1. hexagonal TiHfN₂ in P6₃/mmc, no. 194, (11-20) surface, 6.1 Å film: r2SCAN+SOC vacuum work function 3.47 eV
2. monoclinic ReMoS₃Te in Pm, no. 6, 2D form, 2 layers: vdW-DF2 (remark: doubtful) vacuum work function 4.15 eV
3. tetragonal La₂CaO₂ in I4/mmm, no. 139, (101) surface, 12.0 Å film: DFT (PBEsol) vacuum work function 2.17 eV
4. orthorhombic Pd₃Pt₄ in Immm, no. 71, (010) surface, 9.8 Å film: DFT (LDA) vacuum work function 5.69 eV
5. PdSr₂, slab cut parallel to the (001) plane, about 10 Å thick, with Ca for the outermost Sr: DFT (r2SCAN) vacuum work function 2.53 eV
6. double perovskite WCoSr₂O₆ in I4/m, no. 87, (100) surface, 11.0 Å film: DFT (LDA) (remark: not the ground state) vacuum work function 4.12 eV
7. monoclinic MoVAs₄ in Cm, no. 8, (010) surface, 4.9 Å film: hybrid DFT (HSE06) vacuum work function 4.45 eV
8. tetragonal InAu₃Sb₂ in I4/mmm, no. 139, (001) surface, 8.6 Å film: DFT (LDA) vacuum work function 4.88 eV
9. tetragonal Pd₄Si in P4/nbm, no. 125, (101) surface, 9.1 Å film: DFT (PBEsol) vacuum work function 4.87 eV
10. Zn₃RhCa₂, slab cut parallel to the (10-10) plane, about 9 Å thick (on the ordered crystal's own axes), with Sr for the outermost Ca: DFT (r2SCAN) vacuum work function 2.24 eV
11. Ti2W in P21/m, (010) surface, 6.7 Å film: DFT (PBEsol) vacuum work function 4.61 eV
12. CrRu3 in P-6m2, (11-20) surface, 5.3 Å film: DFT (r2SCAN) vacuum work function 4.49 eV
13. monoclinic CrW₅ in C2/m, no. 12, (100) surface, 9.3 Å film: DFT (r2SCAN) vacuum work function 4.43 eV
14. tetragonal In₅Ti₂ in P4/mbm, no. 127, (100) surface, 5.0 Å film: DFT (LDA) vacuum work function 3.89 eV
15. hexagonal IrZrAs in P-6m2, no. 187, (11-20) surface, 6.5 Å film: DFT (PBEsol) vacuum work function 4.12 eV
16. TiS2, Ta substituting for Ti in a sheet, 25% Ta: DFT (LDA) vacuum work function 5.70 eV